HSE06 ΔSCF on r²SCAN+rVV10 geometries predicts that a surface Zn atom (bonded to 2 F and O, and to N of the adsorbate; 0.2 Å below the adsorbate-free surface's top heavy atom) beside intact adsorbed aniline on wurtzite ZnO(10-10) fluorinated to 11.9 F/nm² (coverage = 0.75/nm2) (remark: its lab check passed, but had no case like this; the surface is metastable, as it has a lower form; its calibration, in a metal, may not carry over; a bond of the surface opens) has a BE(Zn 2p3/2) relative to E_vac of the surface prior to adsorption (single-line experimental calibration) of 1028.90 eV.
r²SCAN ΔSCF on r²SCAN+rVV10 geometries predicts that a surface Zn atom (bonded to 4 O; 2.6 Å below the adsorbate-free surface's top heavy atom) beside the adsorbed product of the step O-H* + O-AlEt2* → (O)2AlEt* + C2H6 (earlier: AlEt3 monomer binds at O-H and loses Et as C2H6) on am-InGaZnO4 with a surface OH concentration of 6.9 per nm² (coverage = 0.86/nm2) (remark: its lab check passed, but had no case like this; one small patch, and a learned potential made the glass; the surface is metastable, as it has a lower form; its calibration, in a metal, may not carry over; the product may have lower forms) has a BE(Zn 2p3/2) relative to E_vac of the surface prior to adsorption (single-line experimental calibration) of 1025.95 eV.
PBEsol ΔSCF on r²SCAN+rVV10 geometries predicts that a Zn atom (in C2H5Zn; bonded to C, and to 2 O of the surface) of the adsorbed product of the step O-H* + ZnEt2 → O-ZnEt* + C2H6 on hydroxylated rutile SnO2(110), with 4.7 terminal OH and 4.7 bridging OH per nm² (coverage 0.78 per nm²) (remark: its lab check passed, but had no case like this; its calibration, in a metal, may not carry over; the product may have lower forms) has a BE(Zn 2p3/2) relative to E_vac of the surface prior to adsorption (single-line experimental calibration) of 1027.13 eV.
r²SCAN ΔSCF on r²SCAN+rVV10 geometries predicts that a surface Zn atom (bonded to 3 S, and to Cl of the adsorbate; level with the adsorbate-free surface's top heavy atom) beside reacted SiCl4 (split into Cl3Si (on S and Zn) and Cl (on Zn)) on bare zinc-blende ZnS(110) (coverage 0.82 per nm²) (remark: its lab check passed, but had no case like this; its calibration, in a metal, may not carry over; other products may be lower) has a BE(Zn 2p3/2) relative to E_vac of the surface prior to adsorption (single-line experimental calibration) of 1027.33 eV.